When IrNiRhV (Pmmm) is calculated with DFT-r2SCAN, the site moments (V) is -0.38 μB, the site moments (Ni) is 0.53 μB, the site moments (Rh) is 0.32 μB and the site moments (Ir) is 0.25 μB.